Simulation summary

We ran DFT (PBEsol) on LaLuV2O8 (space group I-4m2) and found that its static dielectric constant is 12.8.
When tetragonal Na<sub>2</sub>SO<sub>4</sub> (space group I-42m) is calculated with DFT (PBEsol), the static dielectric constant is 4.3. Experimentally, Na2SO4 (Fddd) has a static permittivity of 7.9 (298 K).
We ran DFT (r2SCAN) on monoclinic Li<sub>2</sub>Ga<sub>2</sub>SSe<sub>3</sub> (space group C2) and found that its static dielectric constant is 7.9.
When rhombohedral CdTiO<sub>3</sub> (space group R3c) (in the unit cell of MgTiO<sub>3</sub>) is calculated with DFT (r2SCAN), the static dielectric constant is 37.9. When unstrained CdTiO3 (orthorhombic distorted perovskite, Pnma) is measured, the static permittivity is 250 (298 K).
We ran DFT (PBEsol) on wolframite-type ScTaO<sub>4</sub> (uniaxially strained by +1% along [100]) and found that its static dielectric constant is 23.8.
When CdAlInSeTe3 (space group P1) is calculated with r2SCAN+D3(BJ)-ATM, the static dielectric constant is 10.4.
We ran r2SCAN+D3(BJ) on orthorhombic Li<sub>3</sub>TaSe<sub>2</sub>Te<sub>2</sub> (space group Cmm2) (uniaxially strained by +1.5% along [010]) and found that its static dielectric constant is 4.6.
We ran DFT (r2SCAN) on CdAlSbSe (space group R3m) (remark: doubtful) and found that its static dielectric constant is 11.0.
We ran DFT (PBEsol) on lithium niobate-type MgTiO<sub>3</sub> (uniaxial ε_[11-20] = +2%, ε<sub>⊥</sub> = 0) and found that its static dielectric constant is 24.6. Experimentally, unstrained MgTiO3 (R-3) has a static permittivity of 17 (ceramic, at 5 GHz).
When monoclinic CsRbK<sub>2</sub>Au<sub>2</sub>Sb<sub>2</sub> (space group Pm) ((001) in-plane biaxial strain of -1.5%) is calculated with DFT (r2SCAN) (remark: doubtful), the static dielectric constant is 11.9.
We ran DFT (PBEsol) on rhombohedral Ga<sub>4</sub>AlP<sub>3</sub>As<sub>2</sub> (space group R3m) ((10-10) in-plane biaxial strain of -1.5%) (remark: doubtful) and found that its static dielectric constant is 12.8.
We ran DFT (r2SCAN) on orthorhombic ScZnRhO<sub>4</sub> (space group Imma) (remark: doubtful) and found that its static dielectric constant is 13.2.